Computed values

In2CuS4 (space group Imma) was studied in r2SCAN, where its average partial charge on copper by Bader partitioning equals 0.78 e, its average partial charge on indium by Bader partitioning equals 1.39 e and its average partial charge on sulfur by Bader partitioning equals -0.89 e.
Within r2SCAN, Cr2W3V4 (space group C2/m) is found to have a K0 of 252 GPa.